compound; symmetry; case; functional; remark; result; experiment
(101)-oriented Co2SrAs2 surface; I4/mmm, tetragonal; slab thickness = 3.7 Å; GGA-PBEsol; -; magnetic moment 0.4 μB/atom; -
ordered W0.5Mo0.5Si2; Cmme, orthorhombic; -; PET-OMat-S (machine-learned potential); without LO-TO splitting; maximum zone-center phonon frequency (no LO-TO splitting) 430 cm-1; -
ordered Ge0.75Si0.25; P6_3mc, hexagonal; neutral Si antisite on the Ge site (next to 1 Ge and 3 Si), in the germanium-rich limit, using a cell of 32 atoms; DFT-LDA; -; formation enthalpy -0.1 eV; -
PbSn3PdFe; C2, monoclinic; -; GGA-PBEsol; -; volume per atom 20 Å3/atom; -
HfNCl; Pmmn; neutral Cl vacancy, 24-atom cell; DFT-LDA; -; "calculated largest gap near EF 1.594 eV; calculated electronic gap between occupied and empty levels 0.000 eV"; undoped HfNCl (β, R-3m): band gap = 3.5 eV (indirect, approximate)
(100)-oriented Si5C surface; I-4m2, tetragonal; d_slab = 3.6 Å, hydrogen termination; r²SCAN; -; surface energy referenced to the bulk and molecular H2 -0.188 J/m^2; -
Pt2In3Al; Cmmm; (010) surface, 6.3 Å film; GGA-PBEsol; -; surface energy γ 1.3 J/m^2; -
ZnCd2SSe2; I-4m2, tetragonal; -; r²SCAN; -; formation energy per atom -0.8 eV per atom; -
(110)-oriented Ga2NiPt surface; P4/mmm, tetragonal; slab thickness = 6.4 Å; GGA-PBE; doubtful: it includes the strain energy of another functional's geometry; surface energy γ 0.7 J/m^2; -
(11-20)-oriented ordered CuIn0.5Al0.5O2 surface; R-3m, rhombohedral; slab thickness = 6.1 Å; GGA-PBE; doubtful: it includes the strain energy of another functional's geometry; surface energy γ 0.6 J/m^2; -
InGaSb2; Cm; -; GGA-PBEsol; -; formation energy per atom 0.0 eV per atom; -
(100)-oriented AlMgB4 surface; Immm, orthorhombic; slab thickness = 6.1 Å; r²SCAN; -; surface energy γ 2.7 J/m^2; -
HfZrPbSrO6; I-4, tetragonal; -; GGA-PBEsol; doubtful: the cell and its end members may not have kept one structure; ΔH_mix relative to Sr2ZrHfO6 (I4/m) and Pb2ZrHfO6 (I4/m) -1.299 meV/atom; -
manganese(II) aluminate spinel; Fd-3m, cubic; neutral Al-site vacancy, 56-atom cell, μi = μi(pure element); r²SCAN; -; formation enthalpy 8.0 eV; -
PtSnS4; P2/m, monoclinic; free-standing 2D crystal, 1 monolayer; PBE+D3(BJ); -; "average nearest-neighbor distance 2.428 Å; out-of-plane distance between the outermost atoms 2.827 Å; lattice parameter along the a axis 3.603 Å; lattice parameter b 6.224 Å"; -
TiSSe; -; sheet; GGA-PBE; doubtful: the average over energy may be far from the value at the Fermi level itself, and can even change the other way; DOS within ~0.4 eV of EF 0.236 states/eV per atom; -
TiTaAl4; P2/m; -; GGA-PBE; doubtful: it includes the strain energy of another functional's geometry; formation energy per atom -0.3 eV per atom; -
ordered CoNiGe0.5Si1.5; Pm, monoclinic; -; GGA-PBEsol; -; "average distance d_avg from Ni to the 10 nearest atoms 2.485 Å; average distance d_avg from Co to the 10 nearest atoms 2.481 Å"; -
bismuth(III) oxybromide (BiOBr); Pnma, orthorhombic; -; GGA-PBEsol; -; direction-averaged hole mass mh (harmonic mean) 1.058 m_e; -
hafnium germanate (HfGeO4); Cmmm, orthorhombic; (100)-oriented surface, slab thickness = 6.5 Å; HSE06@PBE; -; E_vac − E_CBM 5.9 eV; -
(11-20)-oriented ordered MgCl1.5Br0.5 surface; P-6m2, hexagonal; slab thickness = 10.8 Å; GGA-PBEsol; -; "average nearest-neighbor distance 2.429 Å; vertical distance between the film's topmost and bottommost nuclei 9.918 Å; minimum interatomic distance 2.316 Å"; -
Al3Ga3NiCoPt2; Pm, monoclinic; -; GGA-PBE; -; "density ρ 8.690 g cm⁻³; average nearest-neighbor distance 2.480 Å; lattice parameter along the a axis 5.109 Å; lattice parameter b 4.140 Å; lattice constant c 7.208 Å; lattice angle β of the conventional cell 90.05 °"; -
AlSc2Y2N5; R3m, rhombohedral; Hf atom occupying an Y lattice site (site 1 of 2), substitution level 1/6; PET-OMAD-S (machine-learned potential); -; ΔE_sub -1.1 eV; -
AlGa2PAs2; Pm, monoclinic; neutral Ga-site vacancy (site 2 of 4), 24 atoms/cell; GGA-PBEsol; -; "avg. 1NN radial relaxation around the defect (+ outward, − inward) -0.180 Å; largest host-atom relaxation distance 0.207 Å"; -